{"formula": "LuSiB", "sg": "P-6m2", "xc": "r2SCAN", "mass density [g cm⁻³]": 8.46, "formation energy ΔEcp relative to the most competing phases [meV/atom]": -7, "E_coh per atom [eV/atom]": 5.75, "electronic DOS g(EF) [per eV per atom]": 0.15}
{"formula": "NpAsSe", "sg": "P21/m", "xc": "r2SCAN", "mass density [g cm⁻³]": 9.15, "formation energy ΔEcp relative to the most competing phases [meV/atom]": -92, "E_coh per atom [eV/atom]": 4.76, "electronic DOS g(EF) [per eV per atom]": 0.06}
{"formula": "trigonal Ba2OsO6", "sg": "P-3m1", "xc": "PBE", "mass density [g cm⁻³]": 7.04, "formation energy ΔEcp relative to the most competing phases [meV/atom]": -90, "E_coh per atom [eV/atom]": 5.38}
{"formula": "HoAu3", "sg": "Pmmn", "xc": "r2SCAN", "mass density [g cm⁻³]": 16.12, "formation energy ΔEcp relative to the most competing phases [meV/atom]": -23, "electronic DOS g(EF) [per eV per atom]": 0.31}